- orthorhombic Cd2Mg2S3Se (space group #25): PBEsol (remark: doubtful) directionally averaged hole effective mass (harmonic mean) 0.472 m_0
- trigonal ScInN2 (space group #156), uniaxial strain ε = -4.5% along [1-100]: PET-OMat-S (machine-learned potential) E_strain 13.56 meV atom⁻¹, uniaxial tensile stress (negative in compression) -5.966 GPa
- rhombohedral CaZrN2 (space group #166): LC-ωPBE calculated band-gap energy 6.3 eV
- trigonal Hg5S4Te (space group #156): MACE-MPA-0 (machine-learned potential) E_f -0.1 eV/atom
- rhombohedral PbRhF6 (space group #148): HSE06 magnetic moment 0.1 μB/atom
- Cd2Zn2S3Se (space group Pmm2): Stillinger-Weber (force field) volume per atom 23 Å3/atom
- orthorhombic Y2RhGe (space group #38), constrained to the Y2AuGe lattice: r2SCAN lowest optical phonon frequency at Γ (imaginary shown as negative) 74.25 cm^-1
- rhombohedral GdScO2 (space group #166): r2SCAN50 largest on-site spin moment 6.855 μB
- tetragonal MgInBr2Cl (space group #123), uniaxial strain ε = +3% along [110]: HSE06 strain averaged over the two transverse directions -0.760 %
- cubic MnFePtGa (space group #216), constrained to the MnFeNiGa lattice: r2SCAN electronic density of states near the Fermi level (within about 0.2 eV) 0.568 states/eV per atom, Fermi velocity averaged over the Fermi surface 2.267 10⁵ m/s, spin polarization P close to the Fermi level 56.21 %, largest on-site spin moment 3.122 μB
- monoclinic InGa2BAs4 (space group #6): PBEsol (remark: without LO-TO splitting) maximum zone-center phonon frequency (no LO-TO splitting) 549 cm^-1
- tetragonal Al5PAs4 (space group #119): rev-vdW-DF2 directionally averaged hole effective mass (harmonic mean) 0.254 m_0, Hill shear modulus 41.80 GPa, Young's modulus E in the Hill approximation 104.7 GPa, C11 134.4 GPa, C12 25.94 GPa